Computed values

crystal, symmetry, system, functional, remark, result
AgMg2GaS4, I-42m, -, PET-OMat-S (machine-learned potential), -, mean atomic volume 22.6 Å³ per atom
Al4PAs3, Pmm2, on the lattice of Ga4PAs3, r2SCAN+D3(BJ), -, computed E_gap 1.62 eV
cubic BP, -, uniaxial [110] strain of -2%, PBEsol, -, energy relative to the unstrained structure 5.820 meV/atom; longitudinal stress in uniaxial tension (+) or compression (−) -8.082 GPa
ZrInSn2, P4/mmm, -, r2SCAN, -, "density of states within about 0.2 eV of the Fermi energy 0.675 states/eV per atom; Fermi velocity averaged over the Fermi surface 5.966 10⁵ m/s; direction-averaged Drude plasma frequency 6.475 eV; free-carrier plasma energy in the ab plane 6.384 eV; ħω_p,c 6.654 eV; ρ_0λ averaged over transport directions 9.520 10⁻¹⁶ Ω m²"
ZrPtPdZn, Imm2, keeping the ZrPtNiZn lattice, MS-B86bl, -, density of states within about 0.2 eV of the Fermi energy 0.524 states/eV per atom; Fermi velocity averaged over the Fermi surface 5.121 10⁵ m/s
Ru2CuAl3, P4/mmm, -, WC, -, density of states within about 0.2 eV of the Fermi energy 0.359 states/eV per atom
Mg3HgS4, Cmmm, -, r2SCAN, doubtful, hole effective mass m_h* harmonically averaged over directions 0.490 mₑ
Cd7S2Se2Te3, C2/m, -, r2SCAN, without LO-TO splitting, top zone-centre optical mode 213 1/cm
BeMn3S4, Cm, -, HSE06, doubtful, hole effective mass m_h* harmonically averaged over directions 1.315 mₑ
Cs2RbKCl2F2, P2/m, -, PBEsol+D3(BJ), doubtful: the cell and its end members may not have kept one structure, ΔE_mix vs. P2/m Cs2RbKF4 and P2/m Cs2RbKCl4 114.9 meV/atom
Hf2Pd3Ag, P4mm, -, HSE06, -, density of states within about 0.2 eV of the Fermi energy 0.286 states/eV per atom
MnFe2Pt, I4/mmm, -, PBEsol, not the ground state, C33 255.1 GPa; C44 77.43 GPa; maximum atom-resolved spin moment 3.108 μB
BaSn2Te3, P-3m1, -, TM, -, computed E_gap 0.74 eV
Ca2Pd2Ru2SiGe3, C2, -, PBEsol, -, mean atomic volume 17.5 Å³ per atom
TaGeSi, C2/m, -, SCAN, doubtful: it includes the strain energy of another functional's geometry, heat of formation -0.25 eV/atom
Sn2HfGeAs4, Cm, -, DD-RSH-CAM, -, computed E_gap 0.69 eV
Cd3Zn3S2Se4, P3m1, -, r2SCAN+D3(BJ)-ATM, -, mean atomic volume 24.3 Å³ per atom
SrGe4O9, C2, -, LDA, -, computed minimum direct band gap 3.073 eV
SrAg2Sn3, P6/mmm, -, PBEsol, -, C33 120.6 GPa; C44 9.07 GPa; Poisson's ratio (Hill) 0.405; longitudinal wave velocity of the polycrystalline aggregate 3.164 km/s; transverse sound velocity v_t of the polycrystalline aggregate 1.265 km/s; Debye temperature Θ_D from the average sound velocity 144.6 K
Mg3AlGaSe6, R3m, +3% uniaxial strain along [1-100], r2SCAN+D3(BJ), -, computed minimum direct band gap 0.210 eV
In4Ga3N7, R3m, -, PBEsol, -, K_0 151 GPa
Ta3CuAl2, P2/m, -, PET-OMat-S (machine-learned potential), -, heat of formation -0.12 eV/atom
Ti2S4Br3Cl, P1, -, rVV10, -, computed E_gap 0.77 eV
Pd5CdP, P4/mmm, keeping the Pd5GaP lattice, HSE06, -, density of states within about 0.2 eV of the Fermi energy 0.267 states/eV per atom